DFT results

With DFT-PBEsol, we obtain for Mg2HfB6 (space group No. 65) an elastic shear modulus of 167 GPa and a Young modulus of 387 GPa.
With DFT-r2SCAN, we obtain for ScTaO4 (space group No. 119) an elastic shear modulus of 58 GPa and a Young modulus of 157 GPa.
Calculations on CsHTe (space group No. 87) with r²SCAN+rVV10 yield an elastic shear modulus of 9 GPa and a Young modulus of 23 GPa.
Calculations on ZnV2WO6 (space group No. 146) with r²SCAN+U yield an elastic shear modulus of 57 GPa and a Young modulus of 140 GPa.
Calculations on chalcopyrite ZnSiN2 with DFT-r2SCAN yield an elastic shear modulus of 128 GPa and a Young modulus of 321 GPa.
Calculations on ScNi2B2C (space group No. 139) with DFT-r2SCAN yield an elastic shear modulus of 79 GPa and a Young modulus of 210 GPa.
Calculations on ZnGa2GeN4 (space group No. 82) with DFT-r2SCAN yield an elastic shear modulus of 108 GPa and a Young modulus of 274 GPa.
With DFT (LDA), we obtain for Rb2BaCu (space group P-3m1) an elastic shear modulus of 3 GPa and a Young modulus of 9 GPa.
Calculations on Hf3B2N2 (space group No. 166) with DFT-r2SCAN yield an elastic shear modulus of 199 GPa and a Young modulus of 478 GPa.
Calculations on U2Re2C3 (space group C2/m) with DFT-r2SCAN yield an elastic shear modulus of 123 GPa and a Young modulus of 302 GPa.
With r²SCAN+U, we obtain for Na2PbNiO4 (space group C2/c) an elastic shear modulus of 58 GPa and a Young modulus of 146 GPa.
Calculations on As2O2S (space group P21/c) with r²SCAN+rVV10 yield an elastic shear modulus of 8 GPa and a Young modulus of 21 GPa.
With DFT-r2SCAN, we obtain for Ta2IrC (space group No. 166) an elastic shear modulus of 129 GPa and a Young modulus of 337 GPa.
With r²SCAN+rVV10, we obtain for stibnite Sb2S3 (space group No. 62) an elastic shear modulus of 17 GPa and a Young modulus of 42 GPa.
With r²SCAN+rVV10, we obtain for Ag9MgAl7Se16 (space group No. 218) an elastic shear modulus of 16 GPa and a Young modulus of 43 GPa.
With r²SCAN+rVV10, we obtain for Ca2BiMnSe4 (space group No. 123) an elastic shear modulus of 25 GPa and a Young modulus of 65 GPa.
With DFT-r2SCAN, we obtain for HfTa7Ge8As7Se (space group No. 6) an elastic shear modulus of 101 GPa and a Young modulus of 248 GPa.
Calculations on ZnGa2SnP4 (space group No. 121) with DFT-r2SCAN yield an elastic shear modulus of 50 GPa and a Young modulus of 124 GPa.
With DFT-r2SCAN, we obtain for BaSrGa3 (space group No. 63) an elastic shear modulus of 18 GPa and a Young modulus of 45 GPa.
With DFT-PBEsol, we obtain for Pt3InGa2 (space group P6/mmm) an elastic shear modulus of 66 GPa and a Young modulus of 173 GPa.
Calculations on AgMnVO5 (space group No. 55) with r²SCAN+U yield an elastic shear modulus of 53 GPa and a Young modulus of 143 GPa.
With DFT-r2SCAN, we obtain for Ni9In7Ga2 (space group No. 189) an elastic shear modulus of 58 GPa and a Young modulus of 151 GPa.
Calculations on Ca4ZnSi7 (space group No. 5) with DFT-r2SCAN yield an elastic shear modulus of 46 GPa and a Young modulus of 112 GPa.
Calculations on AgGa3 (space group No. 123) with r²SCAN+rVV10 yield an elastic shear modulus of 11.4 GPa and a Young modulus of 32.6 GPa.